Simulation summary

With r2SCAN + Landauer transport, we obtain for Zn at the Σ13 (320)[001] symmetric tilt grain boundary in fcc Cu (substituting for Cu, 4.34 solute atoms per nm²) (remark: this method missed its lab check on pure metals' clean boundaries; may not be converged) a specific resistance added to the clean boundary's of -0.005 fΩ m², a specific resistance of 0.113 fΩ m², a mean electron reflection probability of 11.6 % and a Landauer conductance per area of 1.030 ×10¹⁵ S/m².

Calculations on B at the (10-13)[1-210] symmetric tilt grain boundary in hcp Ru (interstitial, 2.25 solute atoms per nm²) with r2SCAN + Landauer transport (remark: this method missed its lab check on pure metals' clean boundaries; may not be converged) yield a specific resistance added to the clean boundary's of 0.032 fΩ m², a specific resistance of 0.351 fΩ m², a mean electron reflection probability of 38.1 % and a Landauer conductance per area of 1.088 ×10¹⁵ S/m².

Calculations on the Si-doped Σ17(530)[001] symmetric tilt grain boundary in bcc Mo (substitutional (Mo replaced), solute loading 1.15 atoms per nm²) with LAK + Landauer transport (remark: the same calculation in r2SCAN missed its lab check on pure metals' clean boundaries; the solute changed the boundary's structure; may not be converged) yield a specific resistance added to the clean boundary's of -0.012 fΩ m², a specific resistance of 0.925 fΩ m², a mean electron reflection probability of 51.6 % and a Landauer conductance per area of 0.5585 ×10¹⁵ S/m².